a-InGaO (In:Ga = 1:2), O atom (bonded to 3 Ga; 3.73 Å from the defect) at interstitial H (charge -1; as H on metal; nearest metals Ga at 1.5 Å, In at 2.7 Å, Ga at 2.8 Å, Ga at 3.5 Å and Ga at 3.6 Å); DFT-r2SCAN (remark: not checked against measurements; a learned potential made the glass; usually not the lowest form at this charge; includes a lasting rearrangement of the glass; without the cell's charged background, about 0.2 eV higher per unit of positive charge; with the core hole its sign may differ); initial-state O 1s binding energy relative to the average for oxygen in the defect-free film: 0.22 eV; initial-state chemical shift of the O 1s XPS binding energy from the same atom's defect-free value: 0.01 eV
a-GaZnO (Ga:Zn = 5:1), O atom (neighbours Ga at 1.85 Å (which has 4 O), Ga at 1.91 Å (5 O), Ga at 2.00 Å (5 O)), pristine, quenched model 4; DFT-r2SCAN (remark: not checked against measurements; a learned potential made the glass); initial-state O 1s binding energy relative to the average for oxygen in the defect-free film: -0.20 eV
amorphous InGaZnO4 of low density (5.53 g/cm³), O atom (bonded to 3 Ga; 3.27 Å from the defect) at interstitial H (charge +1; as a hydroxyl; nearest metals Ga at 2.3 Å, Zn at 2.4 Å, Zn at 2.5 Å, Zn at 2.5 Å and Ga at 2.9 Å); DFT-r2SCAN (remark: not checked against measurements; a learned potential made the glass; without the cell's charged background, about 0.2 eV higher per unit of positive charge; with the core hole its sign may differ); initial-state O 1s binding energy relative to the average for oxygen in the defect-free film: -0.15 eV; initial-state chemical shift of the O 1s XPS binding energy from the same atom's defect-free value: -0.04 eV
a-In–Ga–Zn–O with cation ratio In:Ga:Zn = 1:4:1, O atom (bonded to 1 In, 1 Ga and 1 Zn; 3.35 Å from the defect) at interstitial H (charge -1; as a hydroxyl; nearest metals Ga at 2.4 Å, Ga at 2.4 Å, Ga at 2.5 Å, In at 2.6 Å and Ga at 2.8 Å); DFT-r2SCAN (remark: not checked against measurements; a learned potential made the glass; metals trap two of the electrons, and in HSE06 such forms are almost never as stable as charge +1; includes a lasting rearrangement of the glass; without the cell's charged background, about 0.2 eV higher per unit of positive charge; with the core hole its sign may differ); initial-state O 1s binding energy relative to the average for oxygen in the defect-free film: -0.57 eV; initial-state chemical shift of the O 1s XPS binding energy from the same atom's defect-free value: -0.16 eV
amorphous Ga-Zn oxide (Ga:Zn = 2:1), O atom (bonded to 2 Ga and 1 Zn; 2.88 Å from the defect) at interstitial H (charge -1; as H on metal; nearest metals Ga at 1.6 Å, Ga at 2.7 Å, Zn at 2.8 Å, Zn at 3.0 Å and Ga at 3.0 Å); DFT-r2SCAN (remark: not checked against measurements; a learned potential made the glass; usually not the lowest form at this charge; includes a lasting rearrangement of the glass; without the cell's charged background, about 0.2 eV higher per unit of positive charge; with the core hole its sign may differ); initial-state O 1s binding energy relative to the average for oxygen in the defect-free film: -0.30 eV; initial-state chemical shift of the O 1s XPS binding energy from the same atom's defect-free value: 0.11 eV
amorphous In-Ga-Zn oxide (In:Ga:Zn = 2:1:2), O atom (bonded to 2 In and 1 Ga; 3.93 Å from the defect) at interstitial H (charge +1; as a hydroxyl; nearest metals In at 2.6 Å, Zn at 2.7 Å, In at 2.7 Å, Ga at 2.7 Å and In at 3.0 Å); DFT-r2SCAN (remark: not checked against measurements; a learned potential made the glass; without the cell's charged background, about 0.2 eV higher per unit of positive charge; with the core hole its sign may differ); initial-state O 1s binding energy relative to the average for oxygen in the defect-free film: 0.05 eV; initial-state chemical shift of the O 1s XPS binding energy from the same atom's defect-free value: -0.03 eV
a-In–Ga–Zn–O with cation ratio In:Ga:Zn = 2:3:1, O atom (bonded to 1 In and 2 Ga; 3.93 Å from the defect) at an O vacancy (charge +2; the missing O was bonded to 3 In; nearest metals In at 2.2 Å, In at 2.4 Å, In at 2.7 Å, Ga at 2.8 Å and Zn at 3.3 Å); DFT-r2SCAN (remark: not checked against measurements; a learned potential made the glass; without the cell's charged background, about 0.2 eV higher per unit of positive charge; with the core hole its sign may differ); initial-state O 1s binding energy relative to the average for oxygen in the defect-free film: 0.09 eV; initial-state chemical shift of the O 1s XPS binding energy from the same atom's defect-free value: -0.17 eV
a-InZnO (In:Zn = 2:1), O atom (bonded to 3 In and 1 Zn; 2.87 Å from the defect) (the lower in shift of 2 such) at interstitial H (charge -1; as H on metal; nearest metals In at 1.8 Å, In at 2.0 Å, Zn at 2.9 Å, Zn at 3.1 Å and In at 3.4 Å); DFT-r2SCAN (remark: not checked against measurements; a learned potential made the glass; usually not the lowest form at this charge; without the cell's charged background, about 0.2 eV higher per unit of positive charge; with the core hole its sign may differ); initial-state O 1s binding energy relative to the average for oxygen in the defect-free film: -0.32 eV; initial-state chemical shift of the O 1s XPS binding energy from the same atom's defect-free value: -0.44 eV
a-InGaO (In:Ga = 1:5), O atom (bonded to 3 Ga; 3.42 Å from the defect) at interstitial H (charge +1; as a hydroxyl; nearest metals Ga at 2.5 Å, Ga at 2.6 Å, In at 2.8 Å, Ga at 2.8 Å and Ga at 2.8 Å); DFT-r2SCAN (remark: not checked against measurements; a learned potential made the glass; includes a lasting rearrangement of the glass; without the cell's charged background, about 0.2 eV higher per unit of positive charge; with the core hole its sign may differ); initial-state O 1s binding energy relative to the average for oxygen in the defect-free film: 0.47 eV; initial-state chemical shift of the O 1s XPS binding energy from the same atom's defect-free value: 0.11 eV
a-InGaO (In:Ga = 3:1), O atom (bonded to 2 In and 1 Ga; 2.84 Å from the defect) at an O vacancy (charge +2; the missing O was bonded to 2 In and 1 Ga; nearest metals In at 2.3 Å, Ga at 2.3 Å, In at 2.4 Å, Ga at 3.2 Å and In at 3.4 Å); DFT-r2SCAN (remark: not checked against measurements; a learned potential made the glass; includes a lasting rearrangement of the glass; without the cell's charged background, about 0.2 eV higher per unit of positive charge; with the core hole its sign may differ); initial-state O 1s binding energy relative to the average for oxygen in the defect-free film: -0.20 eV; initial-state chemical shift of the O 1s XPS binding energy from the same atom's defect-free value: 0.20 eV
a-InZnO (In:Zn = 1:1), O atom (bonded to 3 In; to 3 In and 1 Zn without the defect; 2.33 Å from the defect) at an O vacancy (charge +2; the missing O was bonded to 4 In; nearest metals In at 1.7 Å, In at 2.5 Å, In at 2.7 Å, In at 2.7 Å and Zn at 3.5 Å); DFT-r2SCAN (remark: not checked against measurements; a learned potential made the glass; the structure isn't a minimum in HSE06; without the cell's charged background, about 0.2 eV higher per unit of positive charge; with the core hole its sign may differ); initial-state O 1s binding energy relative to the average for oxygen in the defect-free film: 0.12 eV; initial-state chemical shift of the O 1s XPS binding energy from the same atom's defect-free value: -0.31 eV
a-In–Ga–Zn–O with cation ratio In:Ga:Zn = 2:1:3, O atom (bonded to 2 In and 2 Zn; 3.60 Å from the defect) at an O vacancy holding one H (charge +1; as H on metal; the missing O was bonded to 3 In and 1 Zn; nearest metals In at 2.0 Å, In at 2.1 Å, Zn at 2.5 Å, In at 2.6 Å and Zn at 3.2 Å); DFT-r2SCAN (remark: not checked against measurements; a learned potential made the glass; without the cell's charged background, about 0.2 eV higher per unit of positive charge; with the core hole its sign may differ); initial-state O 1s binding energy relative to the average for oxygen in the defect-free film: -0.20 eV; initial-state chemical shift of the O 1s XPS binding energy from the same atom's defect-free value: 0.22 eV
a-In–Ga–Zn–O with cation ratio In:Ga:Zn = 1:3:6, O atom (neighbours Zn at 2.04 Å (which has 5 O), Zn at 2.07 Å (4 O), In at 2.08 Å (5 O), Zn at 2.15 Å (4 O); 2.41 Å from the defect) at an O vacancy (charge +2; the missing O was bonded to 1 In and 3 Zn; nearest metals Zn at 2.2 Å, Zn at 2.2 Å, Zn at 2.3 Å, In at 2.4 Å and Zn at 3.0 Å); DFT-r2SCAN (remark: not checked against measurements; a learned potential made the glass; includes a lasting rearrangement of the glass; without the cell's charged background, about 0.2 eV higher per unit of positive charge; with the core hole its sign may differ); initial-state O 1s binding energy relative to the average for oxygen in the defect-free film: 0.33 eV; initial-state chemical shift of the O 1s XPS binding energy from the same atom's defect-free value: 1.19 eV
a-InGaO (In:Ga = 2:1), O atom (bonded to 1 In and 2 Ga; 2.83 Å from the defect) at an O vacancy holding one H (charge +1; as H on metal; the missing O was bonded to 3 In and 1 Ga; nearest metals In at 2.2 Å, In at 2.2 Å, In at 2.2 Å, Ga at 2.3 Å and Ga at 4.0 Å); DFT-r2SCAN (remark: not checked against measurements; a learned potential made the glass; without the cell's charged background, about 0.2 eV higher per unit of positive charge; with the core hole its sign may differ); initial-state O 1s binding energy relative to the average for oxygen in the defect-free film: -0.03 eV; initial-state chemical shift of the O 1s XPS binding energy from the same atom's defect-free value: 0.29 eV
a-InZnO (In:Zn = 1:2), O atom (bonded to 2 In and 2 Zn; 3.56 Å from the defect) at an O vacancy holding one H (charge -1; as H on metal; the missing O was bonded to 4 Zn; nearest metals Zn at 1.7 Å, Zn at 1.8 Å, Zn at 2.3 Å, Zn at 3.2 Å and Zn at 3.4 Å); DFT-r2SCAN (remark: not checked against measurements; a learned potential made the glass; it may ionize in a larger cell; metals trap two of the electrons, and in HSE06 such forms are almost never as stable as charge +1; includes a lasting rearrangement of the glass; without the cell's charged background, about 0.2 eV higher per unit of positive charge; with the core hole its sign may differ); initial-state O 1s binding energy relative to the average for oxygen in the defect-free film: 0.17 eV; initial-state chemical shift of the O 1s XPS binding energy from the same atom's defect-free value: 0.20 eV
a-InZnO (In:Zn = 1:3), O atom (bonded to 4 Zn; to 3 Zn without the defect; 3.65 Å from the defect) at interstitial H (charge +1; as a hydroxyl; nearest metals Zn at 2.3 Å, Zn at 2.5 Å, In at 2.8 Å, In at 2.8 Å and In at 3.0 Å); DFT-r2SCAN (remark: not checked against measurements; a learned potential made the glass; includes a lasting rearrangement of the glass; without the cell's charged background, about 0.2 eV higher per unit of positive charge; with the core hole its sign may differ); initial-state O 1s binding energy relative to the average for oxygen in the defect-free film: 0.19 eV; initial-state chemical shift of the O 1s XPS binding energy from the same atom's defect-free value: 0.28 eV